First-principles data

Task: estimate the r2SCAN result for the (100) face of tetragonal NbPd3Zn2 (space group P4/mmm, no. 123) (outermost layer half a layer of Pd, subsurface NbZn2).
Answer: mean tensile surface stress (τ_11 + τ_22)/2 2.2 N/m

Q: What does r2SCAN give for the (10-10) face of hexagonal MnNb3S6 (space group P6322, no. 182) (outermost layer half a layer of Nb2S4, subsurface MnNb2S4)?
A: The mean tensile surface stress (τ_11 + τ_22)/2 is 0.0 N/m.

Task: estimate the r2SCAN result for the (10-10) face of trigonal LaScGa2Al2 (space group P-3m1, no. 164) (outermost layer GaAl, subsurface LaSc).
Answer: mean tensile surface stress (τ_11 + τ_22)/2 1.6 N/m

Q: What does r2SCAN give for the (110) face of orthorhombic Y3In5 (space group Cmcm, no. 63) (outermost layer In, subsurface In and 2 Y)?
A: The mean tensile surface stress (τ_11 + τ_22)/2 is 0.8 N/m.

Task: estimate the r2SCAN result for the (011) face of α-La3Al11 (outermost layer half a layer of Al, subsurface Al and La).
Answer: mean tensile surface stress (τ_11 + τ_22)/2 1.0 N/m

Task: estimate the r2SCAN result for the (110) face of tetragonal Sc2MoO6 (space group P42/mnm, no. 136) (outermost layer O, subsurface 2 O).
Answer: mean tensile surface stress (τ_11 + τ_22)/2 1.2 N/m

Task: estimate the r2SCAN result for the (110) face of cubic Ni2TaAl (space group Fm-3m, no. 225) (outermost layer Ni2TaAl, subsurface Ni2TaAl).
Answer: mean tensile surface stress (τ_11 + τ_22)/2 3.2 N/m

Q: What does r2SCAN give for the (111) surface of ErAu (space group Pm-3m) (ending in half a plane of Au over Er)?
A: The mean tensile surface stress (τ_11 + τ_22)/2 is 1.5 N/m.

Q: What does r2SCAN give for the (10-11) face of rhombohedral Ti3Ni4 (space group R-3, no. 148) (outermost layer half a layer of Ni, subsurface Ni and Ti)?
A: The mean tensile surface stress (τ_11 + τ_22)/2 is 2.2 N/m.

Q: What does r2SCAN give for the (100) face of tetragonal tetrapalladium sulfide (Pd4S) (space group P-421c, no. 114) (outermost layer half a layer of S, subsurface Pd)?
A: The mean tensile surface stress (τ_11 + τ_22)/2 is 1.1 N/m.

Task: estimate the r2SCAN result for the (11-20) face of rhombohedral Bi6TeO12 (space group R-3, no. 148) (outermost layer Bi, subsurface O and O).
Answer: mean tensile surface stress (τ_11 + τ_22)/2 0.3 N/m

Task: estimate the r2SCAN result for the (100) face of cubic YMgCu4 (space group F-43m, no. 216) (outermost layer half a layer of Mg, subsurface 2 Cu).
Answer: mean tensile surface stress (τ_11 + τ_22)/2 0.9 N/m

Task: estimate the r2SCAN result for the (001) face of tetragonal CrPd5As (space group P4/mmm, no. 123) (outermost layer half a layer of As, subsurface 2 Pd).
Answer: mean tensile surface stress (τ_11 + τ_22)/2 1.4 N/m

Q: What does r2SCAN+U give for the (10-12) face of trigonal InMoO4 (space group P-3m1, no. 164) (outermost layer O, subsurface O)?
A: The mean tensile surface stress (τ_11 + τ_22)/2 is 0.2 N/m.

Q: What does r2SCAN+rVV10 give for the (100) face of monoclinic C5H10CuO6 (space group P21, no. 4) (outermost layer H (out of CuH2), subsurface O (out of CO), H (out of HO), O (out of HO), HO, C (out of CO), O, H, CuH (out of CuH2) and H)?
A: The mean tensile surface stress (τ_11 + τ_22)/2 is 0.1 N/m.

Task: estimate the r2SCAN result for the (023) face of orthorhombic AlTi2O5 (space group Cmcm, no. 63) (outermost layer O, subsurface 2 O).
Answer: mean tensile surface stress (τ_11 + τ_22)/2 2.8 N/m